Calculated properties

Sr3In2Si2 (space group Immm) / r²SCAN / 4d-projected local density of states at the Fermi level per eV per strontium atom 0.31 / 5s-projected local density of states at the Fermi level per eV per indium atom 0.032 / 5p-projected local density of states at the Fermi level per eV per indium atom 0.21 / 3p-projected local density of states at the Fermi level per eV per silicon atom 0.16
Ba$_{6}$S$_{5}$ (space group C2/m, monoclinic) / r2SCAN+rVV10 / 5d-projected local density of states at the Fermi level per eV per barium atom 0.58 / 3p-projected local density of states at the Fermi level per eV per sulfur atom 0.020
GaCa$_{3}$P (space group Pnma, orthorhombic) / r2SCAN+rVV10 / 3d-projected local density of states at the Fermi level per eV per calcium atom 0.17 / 4s-projected local density of states at the Fermi level per eV per gallium atom 0.025 / 4p-projected local density of states at the Fermi level per eV per gallium atom 0.83 / 3p-projected local density of states at the Fermi level per eV per phosphorus atom 0.073
Ti2VGa (space group Ama2) / r²SCAN / 3d-projected local density of states at the Fermi level per eV per titanium atom 1.01 / 3d-projected local density of states at the Fermi level per eV per vanadium atom 0.78 / 4s-projected local density of states at the Fermi level per eV per gallium atom 0.019 / 4p-projected local density of states at the Fermi level per eV per gallium atom 0.22
Al$_{9}$Co$_{2}$Eu (space group P6/mmm, hexagonal) / r²SCAN / 5d-projected local density of states at the Fermi level per eV per europium atom 0.17 / 4f-projected local density of states at the Fermi level per eV per europium atom 0.29 / 3d-projected local density of states at the Fermi level per eV per cobalt atom 0.18 / 3p-projected local density of states at the Fermi level per eV per aluminum atom 0.10
Pd$_{4}$Nb$_{5}$As$_{4}$ (space group I4/m, tetragonal) / r²SCAN / 4d-projected local density of states at the Fermi level per eV per niobium atom 0.72 / 4d-projected local density of states at the Fermi level per eV per palladium atom 0.25 / 4s-projected local density of states at the Fermi level per eV per arsenic atom 0.015 / 4p-projected local density of states at the Fermi level per eV per arsenic atom 0.098
Al$_{2}$ZnPt$_{2}$PdZr$_{3}$ (space group Amm2, orthorhombic) / r²SCAN / 4d-projected local density of states at the Fermi level per eV per zirconium atom 0.84 / 4d-projected local density of states at the Fermi level per eV per palladium atom 0.13 / 5d-projected local density of states at the Fermi level per eV per platinum atom 0.20 / 3d-projected local density of states at the Fermi level per eV per zinc atom 0.009 / 3p-projected local density of states at the Fermi level per eV per aluminum atom 0.39
CuSc$_{6}$Sb$_{2}$ (space group P$\bar{6}$2m, hexagonal) / r²SCAN / 3d-projected local density of states at the Fermi level per eV per scandium atom 0.85 / 3d-projected local density of states at the Fermi level per eV per copper atom 0.10 / 5s-projected local density of states at the Fermi level per eV per antimony atom 0.007 / 5p-projected local density of states at the Fermi level per eV per antimony atom 0.062